Computed values

Crystal; Space group; Theory; E_mix (ref. LaMn2Al2C and LaMn2Ga2C, both P4/mmm) [meV/atom]; Isotropic Poisson ratio (VRH); Polycrystalline longitudinal elastic wave velocity vl [km s⁻¹]; Transverse elastic wave velocity in the polycrystal [km s⁻¹]; Debye characteristic temperature from elastic data [K]
La2Mn4Al3GaC2; No. 107; DFT (PBEsol); -0.106; 0.205; 6.607; 4.023; 540.9